Calculated properties

crystal	symmetry	case	theory	theoretical minimum direct band gap [eV]
SnSi4	C2/m	on the lattice of GeSi4	HSE06	0.838
YSO	Cmce	-	HSE06	3.086